crystal  space group  case  method  remark  result
Ir  Fm-3m  cleavage through a sheet of Ca on Ir sites in the (111) plane, 3.91 Ca per nm² or 1 per 4 primitive cells of the plane, neutral cell, cut between atomic planes 2.22 Å apart  PBEsol on rescaled r2SCAN geometries  the same calculation in r2SCAN missed its lab check  change in the relaxed work of separation per Ca atom (its segregation energy from the crystal to the new surface, negative if it embrittles) -2.13 eV; relative change in the relaxed work of separation (from the pure crystal's) -25.2 %
AlN  P63mc  cleavage through a sheet of Ca on Al sites in the (10-10) plane, wurtzite structure, 1.62 Ca per nm² or 1 per 4 primitive cells of the plane, neutral cell, cut between atomic planes 1.79 Å apart, with Al and N outermost on both sides  r2SCAN+rVV10 on r2SCAN geometries  not checked against measurements; may depend on the slab's thickness  change in the relaxed work of separation per Ca atom (its segregation energy from the crystal to the new surface, negative if it embrittles) -3.64 eV; relative change in the relaxed work of separation (from the pure crystal's) -18.0 %; relaxed work of separation (both faces together) 4.30 J/m²